DFT results

Formula  Space group  System  Theory  Remark  Defect formation enthalpy with the Fermi energy at midgap [eV]
low-temperature monoclinic barium bismuthate  P21/c, no. 14  oxygen vacancy, site 4e at 0.21 0.73 0.46, in the growth that favours it most  r²SCAN with HSE06 band edges  further charges may be stable  0.45
Bi2Se2S  R3m, no. 160  tin dopant on a bismuth site, site 3a at 0 0 0.2, in the growth that favours it most  r²SCAN+rVV10 with HSE06 band edges  further charges may be stable  0.18
InSbS3  Pnma  Eu on Sb's site, in the growth that favours it most  r²SCAN+rVV10 with HSE06 band edges  -  0.53
Ca3HfZr2N6  C2/m  La on Ca's site, site 2a at 0 0 0, in the growth that favours it most  r²SCAN with HSE06 band edges  -  -0.68
Pb6B10O21  P-1, no. 2  nitrogen dopant on an oxygen site, site 2i at 0.26 0.68 0.89, in the growth that favours it most  r²SCAN with HSE06 band edges  further charges may be stable  2.61
ScGeSbO6  P42nm, no. 102  fluorine dopant on an oxygen site, site 4c at 0.21 0.21 0.83, in the growth that favours it most  r²SCAN with HSE06 band edges  -  0.07
α-arsenic telluride  -  iodine dopant on a tellurium site, site 4i at 0.28 0 0.34, in the growth that favours it most  r²SCAN+rVV10 with HSE06 band edges  further charges may be stable  1.29
defect chalcopyrite ZnGa2S4  I-4  Ga on Zn's site, in the growth that favours it most  r²SCAN with HSE06 band edges  -  -0.17